According to B3LYP-D4/C-PCM with no outer waters, Zn(C6H5O)(H2O)5⁺ (aq) (octahedral, singlet, ligand bound by 1 phenolic O; ligand, in any protonation state: phenolate) has a O-H bond length of the most positive H of 0.971 Å, a zero-point energy of 564.0 kJ/mol and a coordination number of Zn of 6.

At the B3LYP-D4/C-PCM with no outer waters level, [Mo(NH2OH)(H2O)5]3+ (solvent: water) (octahedral, quartet, ligand bound by 1 O on N, protonated at amine N; ligand, in any protonation state: hydroxylamine) shows a O-H bond length of the most positive H of 0.974 Å, a zero-point energy of 440.9 kJ/mol and a coordination number of Mo of 6.